CaLaPTe [R3m]; HSE06+D3; formation energy: -1.81 eV/atom
tetragonal Pd2PBr [P-4m2]; hybrid DFT (HSE06); theoretical band gap: 0.00 eV
monoclinic titanium trisulphide [P2_1/m]; r2SCAN+rVV10; density: 3.22 g/cm³; energy above competing phases: -24 meV/atom; cohesive energy: 4.68 eV/atom; vs experimental value: density = 3.22 g/cm³ (pycnometry)
hexagonal BaGe3 (barium germanide) [P6_3/mmc], (11-22) facet; r2SCAN+rVV10; work function: 3.57 eV
monoclinic LiAuO2 (lithium gold oxide) [C2/m]; hybrid DFT (HSE06); theoretical least direct gap: 3.36 eV; theoretical band gap with spin-orbit coupling: 3.06 eV
monoclinic metallic silver [Cm]; r2SCAN+rVV10; formation energy: 0.06 eV/atom
orthorhombic Cu3Ce2Sr10O6N6 [Immm]; DFT (r2SCAN) (remark: the magnetic order is undecided); largest atomic moment: 0.22 μB; size of the spin polarisation at Fermi level: 80 %; lead of parallel spins over the best other order: -1 meV per magnetic atom
monoclinic AlNdSrGeO6 [C2/c]; DFT (r2SCAN); density: 6.56 g/cm³; energy above competing phases: 23 meV/atom